Computed values

| formula | case | functional | remark | result |
|---|---|---|---|---|
| indium gallium oxide (amorphous, 2 In per 1 Ga) | O atom (bonded to 3 In; 3.75 Å from the defect) at interstitial H (charge -1; as a hydroxyl; nearest metals Ga at 2.4 Å, In at 2.5 Å, In at 2.7 Å, In at 2.9 Å and In at 3.0 Å) | DFT-r2SCAN | such values missed their lab check; a learned potential made the glass; the structure isn't a minimum in HSE06; it may ionize in a larger cell; metals trap two of the electrons, and in HSE06 such forms are almost never as stable as charge +1 | quadrupole coupling C_Q of ¹⁷O 5.71 MHz; field-gradient asymmetry η 0.20 |
| indium zinc oxide (amorphous, 1 In per 3 Zn) | O atom (bonded to 1 In and 3 Zn; 2.89 Å from the defect) at an O vacancy holding two H (charge 0; as two H on metals; the missing O was bonded to 4 Zn; nearest metals Zn at 1.7 Å, Zn at 2.0 Å, Zn at 2.5 Å, Zn at 3.1 Å and Zn at 3.4 Å) | HSE06 on r²SCAN geometries | such values missed their lab check; a learned potential made the glass; includes a lasting rearrangement of the glass | quadrupole coupling C_Q of ¹⁷O 3.09 MHz |
| indium zinc oxide (amorphous, 5 In per 1 Zn) | O atom (bonded to 4 In; 3.71 Å from the defect) at an O vacancy (charge 0; the missing O was bonded to 2 In and 1 Zn; nearest metals In at 1.2 Å, In at 2.1 Å, Zn at 2.2 Å, Zn at 3.1 Å and In at 3.4 Å) | LAK on r²SCAN geometries | such values missed their lab check; a learned potential made the glass | quadrupole coupling C_Q of ¹⁷O 3.34 MHz |
| a-InGaZnO4 (cooling rate 270 K/ps) | O atom (bonded to 2 In and 1 Ga; 2.90 Å from the defect) at an O vacancy with one H 2.7 Å away (charge -1; as H on metal; the missing O was bonded to 1 In, 1 Ga and 1 Zn; the metals nearest to the vacant site are In at 1.3 Å, Ga at 1.6 Å, Zn at 2.7 Å, In at 3.1 Å and Ga at 3.4 Å) | DFT-r2SCAN | such values missed their lab check; a learned potential made the glass; metals trap two of the electrons, and in HSE06 such forms are almost never as stable as charge +1 | quadrupole coupling C_Q of ¹⁷O 4.28 MHz; field-gradient asymmetry η 0.27 |
| gallium zinc oxide (amorphous, 1 Ga per 2 Zn) | O atom (bonded to 1 Ga and 3 Zn; 3.15 Å from the defect) (the higher in coupling of 2 such) at an O vacancy (charge 0; the missing O was bonded to 1 Ga and 3 Zn; nearest metals Zn at 1.4 Å, Zn at 1.8 Å, Zn at 1.8 Å, Ga at 3.2 Å and Zn at 3.2 Å) | DFT-r2SCAN | such values missed their lab check; a learned potential made the glass; includes a lasting rearrangement of the glass | quadrupole coupling C_Q of ¹⁷O -2.47 MHz; field-gradient asymmetry η 0.39 |
| gallium zinc oxide (amorphous, 1 Ga per 5 Zn) | O atom (bonded to 1 Ga and 3 Zn; 2.83 Å from the defect) at an O vacancy (charge +2; the missing O was bonded to 4 Zn; nearest metals Zn at 2.0 Å, Zn at 2.2 Å, Zn at 2.6 Å, Zn at 2.9 Å and Zn at 3.3 Å) | DFT-r2SCAN | such values missed their lab check; a learned potential made the glass | quadrupole coupling C_Q of ¹⁷O -2.14 MHz; field-gradient asymmetry η 0.67 |
| amorphous Ga-Zn oxide (Ga:Zn = 2:1) | O atom (bonded to 3 Ga; 3.17 Å from the defect) at an O vacancy with one H 2.3 Å away (charge -1; as H on metal; the missing O was bonded to 2 Ga and 1 Zn; the metals nearest to the vacant site are Zn at 1.2 Å, Ga at 1.7 Å, Ga at 2.5 Å, Ga at 3.0 Å and Ga at 3.1 Å) | DFT-r2SCAN | such values missed their lab check; a learned potential made the glass; metals trap two of the electrons | quadrupole coupling C_Q of ¹⁷O 5.24 MHz; field-gradient asymmetry η 0.27 |
| amorphous In-Ga-Zn-O (In:Ga:Zn = 1:3:6) | O atom (bonded to 1 Ga and 3 Zn; 3.09 Å from the defect) at interstitial H (charge +1; as a hydroxyl; nearest metals Ga at 2.4 Å, Zn at 2.6 Å, Zn at 2.6 Å, Ga at 2.8 Å and Zn at 3.1 Å) | HSE06 on r²SCAN geometries | such values missed their lab check; a learned potential made the glass | quadrupole coupling C_Q of ¹⁷O -3.54 MHz |
| gallium zinc oxide (amorphous, 5 Ga per 1 Zn) | O atom (bonded to 3 Ga; 2.83 Å from the defect) (the lower in coupling of 2 such) at an O vacancy holding one H (charge -1; as H on metal; the missing O was bonded to 2 Ga and 1 Zn; nearest metals Ga at 1.6 Å, Ga at 1.6 Å, Zn at 2.3 Å, Ga at 2.9 Å and Ga at 3.1 Å) | DFT-r2SCAN | such values missed their lab check; a learned potential made the glass; metals trap two of the electrons | quadrupole coupling C_Q of ¹⁷O 5.68 MHz; field-gradient asymmetry η 0.27 |
| amorphous In-Ga-Zn oxide (In:Ga:Zn = 1:3:2) | O atom (bonded to 3 Ga at 1.82 to 1.91 Å), defect-free, quenched sample 8 | HSE06 on r²SCAN geometries | such values missed their lab check; a learned potential made the glass | quadrupole coupling C_Q of ¹⁷O 5.71 MHz |
| indium zinc oxide (amorphous, 2 In per 1 Zn) | O atom (bonded to 2 In and 2 Zn; 3.91 Å from the defect) at interstitial H (charge +1; as a hydroxyl; nearest metals Zn at 2.4 Å, In at 2.6 Å, In at 2.8 Å, In at 2.9 Å and In at 3.0 Å) | DFT-r2SCAN | such values missed their lab check; a learned potential made the glass; the structure isn't a minimum in HSE06 | quadrupole coupling C_Q of ¹⁷O 2.25 MHz; field-gradient asymmetry η 0.30 |
| indium zinc oxide (amorphous, 1 In per 1 Zn) | O atom (bonded to 4 In; 3.93 Å from the defect) at an O vacancy with one H 4.6 Å away (charge -1; as H on metal; the missing O was bonded to 3 In and 1 Zn; the metals nearest to the vacant site are In at 1.7 Å, In at 2.3 Å, In at 2.5 Å, In at 2.5 Å and Zn at 3.5 Å) | DFT-r2SCAN | such values missed their lab check; a learned potential made the glass; it may ionize in a larger cell; metals trap two of the electrons, and in HSE06 such forms are almost never as stable as charge +1 | quadrupole coupling C_Q of ¹⁷O -1.39 MHz; field-gradient asymmetry η 0.06 |
| gallium zinc oxide (amorphous, 1 Ga per 1 Zn) | O atom (bonded to 1 Ga and 3 Zn at 1.88 to 2.13 Å), defect-free, quenched sample 3 | HSE06 on r²SCAN geometries | such values missed their lab check; a learned potential made the glass | quadrupole coupling C_Q of ¹⁷O -1.72 MHz |
| amorphous In-Ga-Zn-O (In:Ga:Zn = 2:3:1) | O atom (bonded to 1 In and 2 Ga; to 3 Ga without the defect; 2.80 Å from the defect) at an O vacancy (charge +2; the missing O was bonded to 1 In and 2 Ga; nearest metals Ga at 2.0 Å, In at 2.0 Å, Ga at 3.0 Å, Ga at 3.1 Å and Ga at 3.5 Å) | DFT-r2SCAN | such values missed their lab check; a learned potential made the glass | quadrupole coupling C_Q of ¹⁷O 5.67 MHz; field-gradient asymmetry η 0.38 |
| amorphous In-Ga-Zn-O (In:Ga:Zn = 10:1:1) | O atom (bonded to 4 In; 2.60 Å from the defect) at an O vacancy holding one H (charge +1; as H on metal; the missing O was bonded to 4 In; nearest metals In at 2.1 Å, In at 2.1 Å, In at 2.5 Å, In at 2.9 Å and Zn at 3.7 Å) | LAK on r²SCAN geometries | such values missed their lab check; a learned potential made the glass | quadrupole coupling C_Q of ¹⁷O 1.80 MHz |
| amorphous In-Ga-Zn oxide (In:Ga:Zn = 3:1:2) | O atom (bonded to 1 In, 1 Ga and 2 Zn; 2.49 Å from the defect) at an O vacancy holding one H (charge -1; as H on metal; the missing O was bonded to 3 In; nearest metals In at 1.9 Å, In at 2.2 Å, In at 2.2 Å, Zn at 3.5 Å and Zn at 3.5 Å) | LAK on r²SCAN geometries | such values missed their lab check; a learned potential made the glass; it may ionize in a larger cell; metals trap two of the electrons, and in HSE06 such forms are almost never as stable as charge +1; includes a lasting rearrangement of the glass | quadrupole coupling C_Q of ¹⁷O 4.03 MHz |
| indium gallium oxide (amorphous, 1 In per 5 Ga) | O atom (bonded to 1 In and 2 Ga at 1.79 to 2.34 Å), defect-free, quenched sample 8 | DFT-r2SCAN | such values missed their lab check; a learned potential made the glass | quadrupole coupling C_Q of ¹⁷O 5.32 MHz; field-gradient asymmetry η 0.60 |
| amorphous In-Ga oxide (In:Ga = 3:1) | O atom (bonded to 3 In and 1 Ga; 3.91 Å from the defect) at interstitial H (charge -1; as H on metal; nearest metals In at 1.9 Å, In at 1.9 Å, In at 2.4 Å, In at 3.1 Å and In at 3.2 Å) | LAK on r²SCAN geometries | such values missed their lab check; a learned potential made the glass; usually not the lowest form at this charge | quadrupole coupling C_Q of ¹⁷O 1.99 MHz |
| amorphous In-Ga-Zn oxide (In:Ga:Zn = 4:1:1) | O atom (bonded to 3 In at 2.07 to 2.23 Å), defect-free, quenched sample 6 | DFT-r2SCAN | such values missed their lab check; a learned potential made the glass | quadrupole coupling C_Q of ¹⁷O 4.08 MHz; field-gradient asymmetry η 0.41 |
| indium gallium oxide (amorphous, 1 In per 1 Ga) | O atom (bonded to 3 In and 1 Ga; to 3 In without the defect; 3.73 Å from the defect) at interstitial H (charge +1; as a hydroxyl; nearest metals Ga at 2.4 Å, Ga at 2.4 Å, In at 2.8 Å, In at 2.9 Å and Ga at 3.0 Å) | DFT-r2SCAN | such values missed their lab check; a learned potential made the glass; includes a lasting rearrangement of the glass; the sign means little, as η is near 1 | quadrupole coupling C_Q of ¹⁷O 2.26 MHz; field-gradient asymmetry η 0.90 |
| indium gallium oxide (amorphous, 1 In per 2 Ga) | O atom (bonded to 2 In and 1 Ga; 2.96 Å from the defect) at an O vacancy (charge +2; the missing O was bonded to 1 In and 2 Ga; nearest metals In at 2.4 Å, Ga at 2.5 Å, Ga at 2.6 Å, Ga at 2.8 Å and Ga at 3.2 Å) | LAK on r²SCAN geometries | such values missed their lab check; a learned potential made the glass; includes a lasting rearrangement of the glass | quadrupole coupling C_Q of ¹⁷O 5.63 MHz |
| amorphous In-Ga-Zn-O (In:Ga:Zn = 3:1:1) | O atom (bonded to 2 In, 1 Ga and 1 Zn; 3.51 Å from the defect) at an O vacancy (charge 0; the missing O was bonded to 2 In and 2 Zn; nearest metals Zn at 1.5 Å, In at 1.9 Å, In at 2.3 Å, Zn at 2.3 Å and Zn at 3.5 Å) | DFT-r2SCAN | such values missed their lab check; a learned potential made the glass; it may ionize in a larger cell | quadrupole coupling C_Q of ¹⁷O -1.31 MHz; field-gradient asymmetry η 0.50 |
| amorphous In-Ga-Zn-O (In:Ga:Zn = 1:1:4) | O atom (bonded to 2 Ga and 1 Zn at 1.87 to 2.02 Å), defect-free, quenched sample 6 | HSE06 on r²SCAN geometries | such values missed their lab check; a learned potential made the glass | quadrupole coupling C_Q of ¹⁷O 4.63 MHz |
| amorphous In-Ga-Zn-O (In:Ga:Zn = 3:2:1) | O atom (bonded to 3 In and 1 Zn; 3.17 Å from the defect) at interstitial H (charge +1; as a hydroxyl; nearest metals Ga at 2.4 Å, Zn at 2.4 Å, Zn at 2.6 Å, In at 2.6 Å and In at 2.7 Å) | LAK on r²SCAN geometries | such values missed their lab check; a learned potential made the glass | quadrupole coupling C_Q of ¹⁷O -3.06 MHz |
| amorphous In-Ga-Zn-O (In:Ga:Zn = 1:4:1) | O atom (bonded to 1 In and 2 Ga; 3.91 Å from the defect) at interstitial H (charge -1; as H on metal; nearest metals Ga at 1.7 Å, Ga at 1.8 Å, Ga at 2.7 Å, Ga at 2.9 Å and Zn at 3.2 Å) | HSE06 on r²SCAN geometries | such values missed their lab check; a learned potential made the glass; usually not the lowest form at this charge | quadrupole coupling C_Q of ¹⁷O 4.77 MHz |
| indium zinc oxide (amorphous, 1 In per 2 Zn) | O atom (bonded to 2 In and 2 Zn; 3.57 Å from the defect) at an O vacancy with one H 2.4 Å away (charge -1; as H on metal; the missing O was bonded to 2 In and 2 Zn; the metals nearest to the vacant site are In at 1.8 Å, Zn at 2.2 Å, In at 2.4 Å, Zn at 2.4 Å and Zn at 3.5 Å) | LAK on r²SCAN geometries | such values missed their lab check; a learned potential made the glass; it may ionize in a larger cell; metals trap two of the electrons, and in HSE06 such forms are almost never as stable as charge +1 | quadrupole coupling C_Q of ¹⁷O -1.25 MHz |
| amorphous In-Ga-Zn-O (In:Ga:Zn = 2:1:3) | O atom (bonded to 2 In, 1 Ga and 1 Zn; 3.05 Å from the defect) at an O vacancy (charge +2; the missing O was bonded to 2 In and 2 Zn; nearest metals In at 2.3 Å, In at 2.6 Å, Zn at 2.7 Å, Zn at 3.0 Å and Zn at 3.1 Å) | HSE06 on r²SCAN geometries | such values missed their lab check; a learned potential made the glass | quadrupole coupling C_Q of ¹⁷O -3.05 MHz |